Computed values

According to rev-vdW-DF2, a neutral Se-on-Mo antisite in WMoSe4 (P-6m2) (24-atom cell, chemical potentials of the pure elements) has a ΔEf of 5.06 eV.

According to PET-OMat-S (machine-learned potential), a neutral Ni vacancy in L10 NiPt (supercell of 32 atoms, under platinum-rich conditions) has a ΔEf of 0.91 eV.

At the PET-OMAD-S (machine-learned potential) level, a neutral N-on-C antisite in HfZrCN (R3m) (biaxially strained by +2% in the (0001) plane, supercell of 28 atoms, pure-element chemical potentials) shows a ΔEf of -1.77 eV.

According to MEAM (force field), a neutral lattice vacancy in Cu (27-atom cell, chemical potentials of the pure elements) has a ΔEf of 1.13 eV. As measured, Cu (fcc, Fm-3m) has a vacancy formation energy of 1.17 eV (differential dilatometry).

According to LAK, a neutral Al vacancy in OsAl2 (I4/mmm) (-1.6% biaxial (001) strain, 27-atom supercell, Os-rich conditions) (remark: doubtful: it includes the strain energy of another functional's geometry) has a ΔEf of 2.61 eV.

According to MACE-MPA-0 (machine-learned potential), neutral interstitial Si in Zn4GeSiO8 (I-4) (28-atom cell, chemical potentials of the pure elements) has a ΔEf of 2.74 eV.

According to DFT-LDA, a neutral Mg vacancy in MgCdTe2 (P3m1) (36-atom cell, chemical potentials of the pure elements) has a ΔEf of 3.71 eV.

According to DFT-LDA, a neutral O vacancy (3-fold site) in H4CdZnO4 (P2/m) (30-atom cell, chemical potentials of the pure elements) (remark: doubtful: it includes the strain energy of another functional's geometry) has a ΔEf of 3.42 eV.

At the SevenNet-0 (machine-learned potential) level, a neutral C-on-Al antisite in TiNbAlC (P-3m1) (32-atom cell, from the pure elements) shows a ΔEf of 2.80 eV.

According to r2SCAN meta-GGA, a neutral Se-on-S antisite (next to 3 Zn) in Pb6Zn2S3Se5 (Pm) (32-atom cell, chemical potentials of the pure elements) has a ΔEf of -0.07 eV.

At the r2SCAN meta-GGA level, a neutral Y vacancy in YRu3B2 (P6/mmm) (36-atom cell, chemical potentials of the pure elements) shows a ΔEf of 4.29 eV.

According to r2SCAN meta-GGA, a neutral interstitial Cu atom in AgFeMo2O8 (P2) (24-atom cell, chemical potentials of the pure elements) (remark: not the ground state; doubtful: it includes the strain energy of another functional's geometry) has a ΔEf of 0.94 eV.